DFT results

dipalladium silicide [P-62m], unsupported nanowire of diameter 0.58 nm with its axis along [2-1-10], made, 12 atoms per repeat, as Pd8Si4 by RPBE on rescaled r2SCAN geometries (remark: partly reconstructed from the ideal cut) => smeared DOS at EF (Fermi level inside the gap) 0.842 states/(eV atom)
TaAs [I41md], free-standing 1.64 nm diameter [100] nanowire, 42 atoms per repeat, as Ta21As21 by r2SCAN meta-GGA (remark: partly reconstructed from the ideal cut; magnetic here, unlike the bulk, perhaps spuriously; functionals differ widely on its moments; its moments gain little, and may vanish with more k-points) => N(EF) 0.438 states/(eV atom)
molybdenum monophosphide [P-6m2], freestanding 0.8-nm-thick (0001)-oriented thin film, 5 atomic layers, both faces Mo-terminated, with 5.5 N atoms/nm² adsorbed in an ordered layer on the top face by r2SCAN meta-GGA => DOS at EF per conductor atom 0.648 states/(eV atom)
elemental tantalum [Im-3m], P randomly substituted for Ta, 6.0 per 100 lattice sites by LDA on PBEsol geometries => N(EF) 1.0 states/(eV atom)
moly disilicide [I4/mmm], Ge randomly substituted for Si, 12.2 per 100 lattice sites, or 18% of the Si sites by LDA on PBEsol geometries => N(EF) 0.090 states/(eV atom)
metallic rhodium [Fm-3m], unsupported nanowire of diameter 1.21 nm with its axis along [100], made, 32 atoms per repeat by RPBE on rescaled r2SCAN geometries (remark: functionals differ widely on its moments) => N(EF) 1.51 states/(eV atom)
nickel monoaluminide [Pm-3m], randomly located hydrogen interstitial defects (H_i), 2.8 per 100 lattice sites by LDA on PBEsol geometries => N(EF) 0.35 states/(eV atom)
aluminium [Fm-3m], P randomly substituted for Al, 2.9 per 100 lattice sites by LDA on PBEsol geometries => N(EF) 0.40 states/(eV atom)
Al8Mo3 [C2/m], disorder due to antisite defects, long-range order parameter 0.75, where 1 is ordered and 0 random by r2SCAN on PBEsol geometries (remark: a cell changed shape, which a film might not allow) => N(EF) 0.33 states/(eV atom), total energy per atom referenced to the perfect lattice 0.156 eV/atom
rhodium monosilicide [P2_13], freestanding 0.81-nm-thick (111)-oriented thin film, 12 atomic layers, unlike faces with the top one Rh-terminated and cut 0.81 Å above the next Si layer by PBEsol on rescaled r2SCAN geometries => N(EF) 0.681 states/(eV atom)
Al3Ni [Pnma], Al randomly substituted for Ni, 6.2 per 100 lattice sites, or 25% of the Ni sites by r2SCAN on PBEsol geometries (remark: many defects may have changed form on relaxing; a cell changed shape, which a film might not allow) => N(EF) 0.28 states/(eV atom)
CoAl [Pm-3m], free-standing 1.2 nm thick (110) film, 6 atomic layers, with 8.9 O atoms/nm² adsorbed in an ordered layer on the top face by RPBE on rescaled PBEsol geometries => DOS at EF per conductor atom 0.585 states/(eV atom)
copper [Fm-3m], freestanding 2.32-nm-thick (100)-oriented thin film, 13 atomic layers by PBEsol on rescaled r2SCAN geometries => N(EF) 0.291 states/(eV atom)
tungsten silicide [I4/mmm], freestanding 0.59-nm-thick (101)-oriented thin film, 6 atomic layers, both faces Si-terminated and cut 0.99 Å above the next W layer by RPBE on rescaled r2SCAN geometries => N(EF) 0.778 states/(eV atom)
titanium disilicide [Fddd], Si randomly substituted for Ti, 2.9 per 100 lattice sites, or 9% of the Ti sites by DFT (PBEsol) => N(EF) 0.39 states/(eV atom)
CoSi [P213], randomly placed interstitial H atoms, 12.0 per 100 lattice sites by LDA on PBEsol geometries => N(EF) 0.42 states/(eV atom)
IrAl [Pm-3m], freestanding 1.06-nm-thick (110)-oriented thin film, 5 atomic layers by PBEsol + non-self-consistent spin-orbit coupling on rescaled r2SCAN geometries => N(EF) 0.363 states/(eV atom)
wolfram [Im-3m], freestanding 0.46-nm-thick (111)-oriented thin film, 5 atomic layers by PBEsol on rescaled r2SCAN geometries => N(EF) 0.622 states/(eV atom)
elemental ruthenium [P6_3/mmc], randomly located boron interstitial defects (B_i), 12.0 per 100 lattice sites by r2SCAN on PBEsol geometries => N(EF) 0.78 states/(eV atom)
PdAl [P2_13], Al randomly substituted for Pd, 6.2 per 100 lattice sites, or 12% of the Pd sites by LDA on PBEsol geometries => N(EF) 0.26 states/(eV atom)
rhodium aluminide [Pm-3m], freestanding 0.77-nm-thick (111)-oriented thin film, 9 atomic layers, both faces Al-terminated by r2SCAN meta-GGA => N(EF) 0.272 states/(eV atom)
RuAl [Pm-3m], free-standing 1.9 nm thick (110) film, 9 atomic layers, with 7.9 O atoms/nm² adsorbed in an ordered layer on the top face by r2SCAN meta-GGA (remark: magnetic here, unlike the bulk, perhaps spuriously; functionals differ widely on its moments) => DOS at EF per conductor atom 0.747 states/(eV atom)
titanium(III) nitride [Fm-3m], freestanding 0.61-nm-thick (111)-oriented thin film, 5 atomic layers, both faces Ti-terminated by r2SCAN meta-GGA (remark: magnetic here, unlike the bulk, perhaps spuriously) => N(EF) 0.493 states/(eV atom)
WC [P-6m2], randomly placed S atoms on C sites, 11.8 per 100 lattice sites, or 24% of the C sites by DFT (PBEsol) => N(EF) 0.29 states/(eV atom)